{"compound": "zinc gold phosphide (Zn₄AuP₇)", "space_group": "P1", "system": "close pair", "method": "hybrid DFT (HSE06)", "remark": "doubtful: it includes the strain energy of another functional's geometry", "energy change ΔE on forming the pair from isolated defects [eV]": -0.574}
{"compound": "ordered Pb₅MgTe₁.₅Se₃S₁.₅", "space_group": "I4/mmm", "method": "DFT (r2SCAN)", "V/N [Å3/atom]": 29.1}